Mn5Co24 in I-43m; r2SCAN meta-GGA; ΔH_f -0.06 eV atom⁻¹
BiSb2Te3 in P-3m1; r²SCAN+D4; total magnetic moment per atom 0.00 μ_B/atom
Ir2In3 in P-3m1, (0001) surface; r2SCAN meta-GGA; surface formation energy 1.12 J m-2
Nb4NiSn2 in I4/mcm; r2SCAN meta-GGA; elastic shear modulus 63 GPa; Young's modulus 161 GPa
TiSi17N24 in Pm; HSE06 hybrid DFT; calculated E_g 4.02 eV
Gd2HgS4 in Fd-3m, gap: HSE06, wavelength: 589, thickness: 500; r2SCAN meta-GGA; calculated Kane parameter E_p for the transition across the lowest direct bandgap 2.06 eV
pyrochlore Lu2Sn2O7; a fit to the RPA's screening (on r²SCAN's bands); range-separation parameter 1.45 Å⁻¹
2H-WSe2 in P63/mmc; HSE06 hybrid DFT; calculated direct band gap 1.94 eV [expt.: smallest direct gap 1.73 eV (2H)]
As3Se4 in C2/m; r²SCAN+rVV10; ΔH_f -0.01 eV atom⁻¹
OsPdSb6 in C2/m, (100) surface plane; r²SCAN+rVV10; work function 4.61 eV
La17LuSc6O36 in P1, (10-2) surface; r2SCAN meta-GGA; surface formation energy 1.13 J m-2
Zr2Pd in Fd-3m, (211) surface; r²SCAN+rVV10; surface formation energy 2.06 J m-2
Pb7CuGa16Te16Se16 in C2; DFT (PBEsol); calculated density 6.24 g/cc; energy relative to competing phases 40 meV/atom
tetragonal BaO2 in I4/mmm; r2SCAN meta-GGA; donor level depth E_C − E_D (hydrogenic model) 82.5 meV; effective donor Bohr radius a_D 6.63 angstrom; static dielectric constant for point-charge screening 14.0
ZrTiMo in Imma; r2SCAN meta-GGA; F adsorption energy (r2SCAN) -3.184 eV
Fe3AlC in R-3m; r2SCAN meta-GGA; ΔH_f -0.03 eV atom⁻¹
PHSF2 in P21/c; HSE06 hybrid DFT; calculated E_g 5.62 eV
Cs6OBr4 in R-3c, (10-11) surface plane; r²SCAN+rVV10; surface formation energy 0.25 J m-2
W2Ir3B5 in Imm2; r2SCAN meta-GGA; H adsorption energy (r2SCAN) -0.73 eV
PtGeBi in P2/m; r2SCAN meta-GGA; calculated density 11.63 g/cc; energy relative to competing phases 141 meV/atom; cohesion energy 4.14 eV atom⁻¹; DOS(E_F) 0.41 per eV per atom
PdGe2Si21O48 in C2, (11-1) surface plane; r2SCAN meta-GGA (remark: may be polar); surface formation energy 1.40 J m-2
Cu2HgSiS4 in Pmn21, (010) surface; HSE06, as a correction to r²SCAN+rVV10; HSE06 ionisation potential (IP) 5.86 eV; electron affinity χ calculated with HSE06 4.18 eV
Ba2MnSi2O7 in P-421m; HSE06 hybrid DFT; calculated direct band gap 4.43 eV; calculated density 4.40 g/cc; energy relative to competing phases -24 meV/atom
Fe3Ni2N in P4_132; r2SCAN meta-GGA; lowest formation energy of an A_B + B_A antisite defect pair 0.11 eV